Simulation summary

formula; space group; case; functional; remark; result
ScRhSi2; Pnma; r2SCAN structure, axes b < a < c; HSE06 hybrid DFT; -; ballistic conductance per unit area across the (111) plane 0.233 ×10¹⁵ S/m²
O-deficient, N-doped tetragonal ZrO2 (P42/nmc) with 6.25% N on anion sites and 3.12% compensating vacancies on O sites; -; stress-free, Zr32O58N4 cell; r²SCAN+rVV10; not checked against measurements; "VRH bulk modulus 197 GPa; shear modulus (Voigt–Reuss–Hill average) 73 GPa"
dopant–vacancy pair (Al on the Hf site, O vacancy) at the head-to-tail 90° (011) domain wall in the Pca21 phase of HfO2; -; a twin that exchanges b and c, by the operation (a,c,b), charge +1, defect at (0, 0, 0) and (0.25, -0.25, -0.25) of the non-polar parent's cell, 3-fold O site, one defect per 74 Å² of wall, wall moving with oxygen staying in its cation tetrahedron; HSE06 on r²SCAN+rVV10 geometries; "not checked against measurements; the periodic cell distorts the wall's potential step; the wall slides freely from some places; only estimated from the clean wall's barrier; uncorrected for its images' field, which can attract the wall"; "overall activation energy for the domain wall to cross the defect, easier direction 0.922 eV; Ea for domain-wall motion past the defect (overall, hard direction) 0.923 eV"
periclase (magnesium oxide); -; interstitial boron (B_i), charge +3, no free-carrier scattering; r²SCAN + T-matrix and Boltzmann transport; "this method missed its lab check on dopants that give free carriers; the defect's scattering is probably a little low"; "phononic thermal conductivity at 300 K with 1 × 10¹⁷ defects per cubic centimeter 53.7 W/m-K; κL at 300 K with 1 × 10¹⁸ defects/cm³ 53.4 W/m-K; phonon thermal conductivity at 300 K and a defect density of 1 × 10¹⁹ cm⁻³ 50.5 W/m-K; lattice thermal conductivity at 300 K for a defect concentration of 1 × 10²⁰ cm⁻³ 35.6 W/m-K; κ_lat(300 K) at a defect concentration of 1×10²¹ cm⁻³ 16.1 W/m-K"
Ru(chd)(CO)3/H2 thermal ALD process for Ru on Ru(0001); -; doses: 10 Pa for 2 s then 100 Pa for 10 s, with 5 s purges, chd: 1,3-cyclohexadiene; a mean-field microkinetic model on RPBE//rev-vdW-DF2 (worse than guessing on published processes); "this model missed its lab check; the model has no sink for the precursor's carbon, so any that stays limits growth; unlimited, CVD-like growth from an endless supply of gas"; "net growth per cycle of ruthenium at a deposition temperature of 100 °C 0.77 atoms/nm²; net growth per cycle of ruthenium at a deposition temperature of 200 °C 150 atoms/nm²; net growth per cycle of ruthenium at a deposition temperature of 300 °C 2900 atoms/nm²"
gas-phase reaction B(SiH3)3 → B(SiH3)2 + SiH3; -; -; PBE0-D3(BJ); -; "B-Si bond length to the leaving ligand in the reactant 1.999 Å; total bond order to the leaving ligand (Wiberg-Mayer analysis) 1.01; relaxed force constant of the breaking bond 201 N/m; total Bader charge of the departing ligand in the reactant complex 0.57 e; non-ZPE-corrected dissociation energy to fragments in their unrelaxed geometries 362 kJ mol⁻¹"
O adatom on Co(0001); -; -; rev-vdW-DF2; -; "q_ads (Bader) -0.93 e; Δφ on adsorption at 0.85 nm² per adsorbate 0.12 eV; largest harmonic frequency of the adsorbed species 482 cm⁻¹"
protonolysis reaction InF3(g) + CH3OH(g) → In(CH3O)F2(g) + HF(g); -; -; ωB97X-D3(BJ); -; "r_In–O (new bond in product 1) 1.95 Å; Mayer bond order of the new In-O bond in the first product 1.02; partial atomic charge (Hirshfeld) on In in product 1 0.92 e; d(H–F) of the new bond in the second product 0.93 Å; second-product Mayer bond order for the newly created H–F bond 0.97"
diamond cubic silicon; Fd-3m; arsenic at a substitutional site neighboring platinum at a substitutional site (As_Si–Pt_Si), charge -1, spin 1, about C3v symmetry, nucleus: Pt with 3 Si at 2.31 Å and 1 As at 2.42 Å, part of the defect and with the most spin; PBEsol on HSE06 geometries; "the ground state is unsure; sensitive to the k-mesh"; net spin within the atom's Voronoi cell 0.253 electrons
gas-phase reaction MoCl5 + Si(OH)(CH3)(OSiH3)2 → Mo(OSi(CH3)(OSiH3)2)Cl4 + HCl; -; "second reactant: a molecular model of a silanol beside a methyl; surface modeled: a low-k organosilicate"; ωB97X-D3(BJ); -; "r_Mo–O (new bond in product 1) 1.75 Å; Mayer bond order of the new Mo-O bond in the first product 1.19; partial atomic charge (Hirshfeld) on Mo in product 1 0.74 e; d(H–Cl) of the new bond in the second product 1.28 Å; second-product Mayer bond order for the newly created H–Cl bond 0.99"
amorphous In-Zn-O with In:Zn = 2:1; -; metal atom (of those within 4 Å) whose 1s level changes most at an O vacancy (charge +2); HSE06 on r²SCAN geometries; "such values missed their lab check, which had only other elements; a learned potential made the glass; some sites include a lasting rearrangement of the glass"; "site-averaged magnitude of C_Q for ¹¹⁵In (5 sites with In in that position) 239 MHz; min abs(C_Q) for ¹¹⁵In over 5 sites where that atom is In 178 MHz; upper end of the range of ¹¹⁵In C_Q magnitudes at 5 indium sites 367 MHz; variability (1 SD) in the magnitude of the ¹¹⁵In QCC (C_Q) across 5 In-occupied sites 74 MHz"
gas-phase reaction TeH(tBu) → Te + isobutane; -; -; CCSD(T)//PBE0-D3(BJ); "not checked against measurements; the products need a change of spin"; one-step activation enthalpy at 298 K 160.2 kJ mol⁻¹